Calculated properties

| Crystal | System | Theory | Remark | Result |
|---|---|---|---|---|
| pristine Cu(100) | bis(ethylcyclopentadienyl)ruthenium adsorbed on a full inhibitor layer of (dimethylamino)trimethylsilane (bound by SiMe3(NMe2) → SiC5H14N* + ½ H2; 2.0 per nm²), 10 Pa gas pressure, 1.01 nm² cell | transition-state theory on r²SCAN+rVV10 | not checked against measurements; crowded by its periodic images; with estimated vibrations | common logarithm of the fraction of sites occupied by the intact molecule at equilibrium at 250 °C, disregarding reactions -7.4 |
| hydroxylated monoclinic ZrO2(-111), with 4.5 bridging OH per nm², carrying the product of O-H* + MoO2(acac)2 → O-MoO2(acac)* + Hacac | reaction MoO2(acac)* + H2 → MoHO(OH)(acac)*, 10 Pa gas pressure, 1.33 nm² cell | transition-state theory on HSE06-D3(BJ)//r²SCAN+rVV10 | not checked against measurements; the product can fall back, so it assumes a further step that takes 1 s; with estimated vibrations | log10 of the net rate per site in s⁻¹ at 150 °C, ignoring competing reactions -15.8; log10 of the net rate per site in s⁻¹ at 250 °C, ignoring competing reactions -14.9; log10 of the net rate per site in s⁻¹ at 350 °C, ignoring competing reactions -14.4; log10 of the net rate per site in s⁻¹ at 450 °C, ignoring competing reactions -14.0 |